DFT results

rev-vdW-DF2 predicts that the elementary step SiHN(CH₃)₂* + * → N(CH₃)₂* + SiH* on Si-terminated NiSi₂(111) has a N–Si distance in the transition state, breaking bond of 2.60 Å, a TS imaginary mode frequency with a frozen slab (absolute value) of 198 1/cm, a transition-state net Bader charge of the adsorbate of -0.50 e and a ZPE(TS) − ZPE(reactant state) of -0.05 eV.
rev-vdW-DF2 gives SiN(a) → N(a) + Si(a) on the Mo₃Si(110) surface terminated by Si a N–Si distance in the transition state, breaking bond of 2.50 Å, a TS imaginary mode frequency with a frozen slab (absolute value) of 74 1/cm, a transition-state net Bader charge of the adsorbate of -1.56 e and a ZPE(TS) − ZPE(reactant state) of -0.03 eV.
rev-vdW-DF2 predicts that SiIN(CH₃)₂(ads) → N(CH₃)₂(ads) + SiI(ads) on C54-phase TiSi₂(111) with Si termination has a N–Si distance in the transition state, breaking bond of 2.15 Å, a TS imaginary mode frequency with a frozen slab (absolute value) of 24 1/cm, a transition-state net Bader charge of the adsorbate of -0.78 e and a ZPE(TS) − ZPE(reactant state) of -0.02 eV.
rev-vdW-DF2 predicts that SiN(a) → N(a) + Si(a) on the NbSi₂(101̄2) surface terminated by Si has a N–Si distance in the transition state, breaking bond of 3.84 Å, a TS imaginary mode frequency with a frozen slab (absolute value) of 56 1/cm, a transition-state net Bader charge of the adsorbate of -1.47 e and a ZPE(TS) − ZPE(reactant state) of -0.01 eV.
rev-vdW-DF2 gives the decomposition of adsorbed SiClN(C(CH₃)(NCH₃))(CH₃) to adsorbed Me-amd and SiCl on Si-terminated IrSi(011) (lattice parameters b < a < c) (Me-amd: N,N'-dimethylacetamidinate) a N–Si distance in the transition state, breaking bond of 2.44 Å, a TS imaginary mode frequency with a frozen slab (absolute value) of 67 1/cm, a transition-state net Bader charge of the adsorbate of -0.01 e and a ZPE(TS) − ZPE(reactant state) of -0.04 eV.